Calculated properties

## Ni3AlO6 (P-3m1)
r²SCAN+U results
formation energy from the elements: -1.52 eV atom⁻¹

## PKU-5 (Al4B6O15)
r²SCAN0 results
formation energy from the elements: -2.95 eV atom⁻¹

## NaCuZrSe3 (Pnma)
r2SCAN results
formation energy from the elements: -1.25 eV atom⁻¹

## Ba5Mo2N7 (P-1)
r2SCAN results
formation energy from the elements: -1.06 eV atom⁻¹

## Sc2In2Se (R-3m)
PBEsol results
formation energy from the elements: -0.79 eV atom⁻¹

## CaSnO3 (Pnma)
r²SCANh results
formation energy from the elements: -2.50 eV atom⁻¹

## CaNi5Si2 (Immm)
r2SCAN results
formation energy from the elements: -0.46 eV atom⁻¹

## Ag3SnTe3 (P21/c)
HSEsol results
formation energy from the elements: -0.11 eV atom⁻¹

## ThRh2Au (P4/mmm)
r2SCAN results
formation energy from the elements: -0.81 eV atom⁻¹

## In2TiF6 (P-3m1)
HSE06+D3 results
formation energy from the elements: -2.71 eV atom⁻¹

## Mg2Ga2Se4S (P-3m1)
vdW-DF3-opt2 results
formation energy from the elements: -0.92 eV atom⁻¹

## K2CoO2 (P21/c)
r²SCAN+U results
formation energy from the elements: -1.36 eV atom⁻¹